According to optB88-vdW, Ta2MoTiSi4 (Pmm2) (remark: doubtful: it includes the strain energy of another functional's geometry) has a formation energy from the elements of -0.22 eV per atom.
According to MACE-MPA-0 (machine-learned potential), tetragonal BaSrRuSnO6 (I-4) has a formation energy from the elements of -2.07 eV per atom.
At the DFT-PBE level, CuGaSSe (Aem2) shows a formation energy from the elements of -0.50 eV per atom.
According to WC, monoclinic ordered PtGe0.125Si0.875 (Pm) (remark: doubtful: it includes the strain energy of another functional's geometry) has a formation energy from the elements of -0.67 eV per atom.
At the revPBE level, tetragonal Ba2ScTaO6 (P4/mmm) (remark: doubtful: it includes the strain energy of another functional's geometry) shows a formation energy from the elements of -3.09 eV per atom.
According to DFT-PBEsol, tetragonal ordered CsPbCl1.5I1.5 (P-4m2) has a formation energy from the elements of -1.33 eV per atom.
According to MACE-MPA-0 (machine-learned potential), rhombohedral ordered Al0.25In0.75Sb0.25P0.75 (R3m) has a formation energy from the elements of -0.24 eV per atom.
At the DFT-PBEsol level, orthorhombic TaMo3 (Cmmm) shows a formation energy from the elements of -0.07 eV per atom.
According to DFT-PBEsol, orthorhombic HgGa2S4 (Aem2) has a formation energy from the elements of -0.55 eV per atom.
According to DFT-PBEsol, cubic Rb2AuGaF6 (Fm-3m) has a formation energy from the elements of -2.22 eV per atom.
At the DFT-PBE level, trigonal Sn3STe2 (P-3m1) shows a formation energy from the elements of -0.31 eV per atom.
According to r2SCAN+rVV10, PtAg3Sn4 (P2/m) (remark: doubtful: it includes the strain energy of another functional's geometry) has a formation energy from the elements of -0.11 eV per atom.